SCAN gives an ultrathin sheet of WMoS2Se2 (Cm) (1-layer slab) a conduction-band effective mass of 0.40 m_0. r2SCAN gives a sheet of Zr4N4Cl3I a conduction-band effective mass of 0.35 m_0. PBE gives K3NaTe2 (P-4m2) a conduction-band effective mass of 0.28 m_0. GLLB-SC predicts that Bi3SbS6 (Cm) has a conduction-band effective mass of 0.32 m_0.